First-principles data

H at the Σ5(001) twist GB in fcc Cu, solute coverage 1.56 atoms/nm²
functional: DFT-r2SCAN
remark: this method missed its lab check
energy change on moving the solute from its most stable bulk Cu site to the most stable segregation site (negative if bound): -0.19 eV